DFT results

Crystal, Case, Theory, Remark, Leaving-group distance d(Sr–O_lg) at the attacked Sr [angstrom], Sr(attacked)–N(molecule) distance [angstrom], N(molecule)–H(transferred) distance [angstrom], O···H distance (leaving atom to transferred atom) [angstrom]
SrTiO3 (amorphous), "reaction Sr-O + NH3 → Sr-NH2 + H-O of one molecule with one Sr-O bond, at one 2.5 Å bond picked as typical, with the attacked Sr bonded to 8 O, and the leaving O to 1 Ti and 4 Sr at angles of 87°, 95°, 104° and 105° to the bond, in the product", r2SCAN+rVV10, a learned potential made the glass; other bonds change too; the attacked bond doesn't fully break, 2.65, 2.89, 3.38, 0.98